Calculated properties

[Stillinger-Weber (force field)] CdHg4S5 (space group R3m): volume = 25.1 Å³ per atom
[MACE-MPA-0+D3(BJ) (machine-learned potential)] Sb2SSeTe (space group R3m), -0.75% biaxial strain in the (0001) plane: volume = 26.5 Å³ per atom
[DFT-PBEsol] CaPd2Ge2 (space group #139), -1.5% biaxial strain parallel to (001): volume = 18.1 Å³ per atom
[DFT-PBEsol] Sr2BiTaO6 (space group #25), at a pressure of 2 GPa: volume = 16.1 Å³ per atom
[DFT-PBEsol] NaYIr5Ag5 (space group Cmm2): volume = 18.3 Å³ per atom
[DFT-PBE] Co4HfNbSi4 (space group Cmmm): volume = 13.2 Å³ per atom
[DFT-PBE] Fe3Co2Ni (space group #164): volume = 11.6 Å³ per atom
[GFN1-xTB (tight binding)] Ti3VC2N2 (space group #160), -3% biaxial strain parallel to (0001): volume = 8.7 Å³ per atom
[DFT-PBE] NdTiO2S (space group #123): volume = 15.2 Å³ per atom
[PBEsol+D3] gamma-indium monoselenide (space group #160): volume = 27.8 Å³ per atom
[DFT-PBE] Sr2ZrPbO6 (space group #87): volume = 15.0 Å³ per atom
[rev-vdW-DF2] Ge2As2O5 (space group P-3m1): volume = 13.2 Å³ per atom